Computed values

According to HSE06+D3, C18H12F4 (P-1) has a calculated direct band gap of 2.328 eV.

At the rev-vdW-DF2 level, MgAt2 (P-3m1) (remark: without LO-TO splitting) shows a highest optical phonon frequency at Γ of 243 cm⁻¹.

According to vdW-DF2, strontium scandium niobium oxide (Sr2ScNbO6) (I4/m) has a calculated electronic band gap of 2.80 eV.

According to MACE-MPA-0 (machine-learned potential), vanadium chromium carbide (V2Cr2C3) (C2/m) has a volume of 9.5 Å3/atom.

According to mTASK, VReSe3Te (Pm) ((001) in-plane biaxial strain of -1%) has an electronic DOS in a window of about ±0.2 eV centered on the Fermi energy of 0.206 states/eV per atom.

According to PBEsol, lanthanum iron scandium selenide (La2FeScSe6) (Fm-3m) (at 3 GPa) has a volume of 22.0 Å3/atom.

At the HSE06 level, palladium cobalt germanide (PdCo7Ge4) (P-3m1) shows an electronic DOS in a window of about ±0.4 eV centered on the Fermi energy of 0.480 states/eV per atom.

According to r²SCAN, niobium silicide (Nb7Si) (I4/mmm) has an optical reflectance for 589 nm light of 63.07 %, a real part of the complex refractive index at 589 nm of 2.637, an extinction coefficient at 589 nm of 3.916, a real part of the complex refractive index at 193 nm of 1.159 and an extinction coefficient at 193 nm of 2.942.

At the r²SCAN level, RhCoRu2Ni2 (Cm) (at 4 GPa) shows an electronic DOS in a window of about ±0.4 eV centered on the Fermi energy of 1.154 states/eV per atom, a spin polarization P close to the Fermi level of -9.56 % and a largest local spin magnetic moment μ_spin of 2.006 μB.

According to rVV10, C10H6P4O4 (Fmmm) has a lowest optical-branch frequency at the BZ center (negative for an imaginary mode) of 28.93 cm⁻¹.

According to PET-OMAD-S+D3(BJ) (machine-learned potential), cubic TiS2 has an enthalpy of formation of -1.46 eV per atom. Experimentally, TiS2 (P-3m1) has a formation enthalpy of -400.8 kJ/mol (298.15 K).

At the HSE06 level, hafnium titanium iridium oxide (Hf2TiIrO8) (C2/m) ((001) in-plane biaxial strain of -1.5%) shows a total magnetic moment per atom of 0.08 μB/atom.

At the PBEsol level, intermetallic UNiSn2 (P4/nmm) (remark: not the ground state) shows an enthalpy of formation of -0.13 eV per atom.

At the evGW0@r²SCAN level, GeAsS3 (C2/m) shows a calculated direct band gap of 2.629 eV and a 50th-percentile optical transition energy of 5.178 eV.

At the LDA level, CuC4N6 (P4_2/mnm) (remark: doubtful) shows an effective mass of electrons of 5.49 m_0.

At the r²SCAN level, vanadium iron gallium nitride (V2FeGaN) (P4/mmm) shows an electronic DOS in a window of about ±0.2 eV centered on the Fermi energy of 0.680 states/eV per atom, a spin polarization P close to the Fermi level of -28.50 % and a largest local spin magnetic moment μ_spin of 2.293 μB.

According to r²SCAN+rVV10, sodium chromium hafnium telluride (NaCrHfTe4) (Cm) (antiferromagnetic order between adjacent (001) planes) has a total magnetic moment per atom of 0.00 μB/atom.

At the PET-OMat-S (machine-learned potential) level, intermetallic TiMoNi2Al4 (Pmm2) shows an enthalpy of formation of -0.35 eV per atom.

According to r²SCAN+D3(BJ), C11H20P2O3 (P1) (remark: doubtful: the cell isn't fully relaxed) has an ε_s of 3.1.

According to rev-vdW-DF2, orthorhombic Sb2Se3 (Pnma) has an E_onset (α = 10 μm⁻¹) of 1.159 eV, an optical reflectance for 589 nm light of 55.64 %, a real part of the complex refractive index at 589 nm of 5.072, an extinction coefficient at 589 nm of 2.977, a real part of the complex refractive index at 193 nm of 0.960 and an extinction coefficient at 193 nm of 1.563. When it is measured, the refractive index is 5.132 (at 633 nm, crystalline state, ellipsometry).

According to MACE-MPA-0 (machine-learned potential), intermetallic Pt2Pd2Co5 (C2/m) has a Hill-averaged shear modulus G_H of 90.91 GPa, a Young's modulus E in the Hill approximation of 237.3 GPa, an isotropic Poisson ratio (VRH) of 0.305, a longitudinal wave velocity of the polycrystalline aggregate of 5.084 km s⁻¹, a S-wave velocity of the polycrystalline material of 2.691 km s⁻¹ and a θ_D^el of 379.0 K.

At the SG4 level, intermetallic Ta3NbMo2 (I4/mmm) ((001) in-plane biaxial strain of +1%) shows an electronic DOS in a window of about ±0.4 eV centered on the Fermi energy of 0.987 states/eV per atom, a total energy per atom referenced to zero strain of 3.132 meV/atom and a direction-averaged in-plane stress σ_ip (positive for tension) of 3.137 GPa.

At the HSE06+D3(BJ) level, HfSn4S8Se2 (C2/m) shows a calculated direct band gap of 1.816 eV.

According to rVV10, PbFe4As10O22 (P-1) ((001) in-plane biaxial strain of -1%) (remark: not the ground state) has a largest local spin magnetic moment μ_spin of 3.920 μB, a total energy per atom referenced to zero strain of 0.599 meV/atom and a direction-averaged in-plane stress σ_ip (positive for tension) of -0.630 GPa.

According to WC, PuSe (Pm-3m) has an electronic DOS in a window of about ±0.2 eV centered on the Fermi energy of 1.743 states/eV per atom, a ⟨v_F⟩ of 1.016 10⁵ m/s, a spin polarization P close to the Fermi level of 91.95 % and a largest local spin magnetic moment μ_spin of 5.332 μB.

At the r²SCAN level, lead tin sulfide (Pb3SnS4) (P4/mmm) (Pm-3m configuration) shows a calculated electronic band gap of 0.00 eV.

According to SCAN, intermetallic W3ReMn8 (P3m1) has an electronic DOS in a window of about ±0.4 eV centered on the Fermi energy of 1.056 states/eV per atom.

At the EAM (force field) level, intermetallic TaMo (C2/m) shows a Hill-averaged shear modulus G_H of 92.11 GPa, a Young's modulus E in the Hill approximation of 242.9 GPa, an isotropic Poisson ratio (VRH) of 0.319, a longitudinal wave velocity of the polycrystalline aggregate of 5.021 km s⁻¹, a S-wave velocity of the polycrystalline material of 2.590 km s⁻¹ and a θ_D^el of 337.5 K.

At the LDA level, palladium silicide (PdSi4) (Ccce) (remark: doubtful) shows an electronic DOS in a window of about ±0.2 eV centered on the Fermi energy of 0.198 states/eV per atom.

At the PBEsol level, intermetallic Ta7Cu6 (R-3m) ((0001) in-plane biaxial strain of +1%) shows a volume of 14.9 Å3/atom.

According to HSE06, calcium strontium aluminum arsenide (Ca2SrAl2As4) (C2/m) (remark: doubtful) has a calculated direct band gap of 0.683 eV.

At the N12 level, KSbF6 (R-3) shows an effective mass of electrons of 0.99 m_0.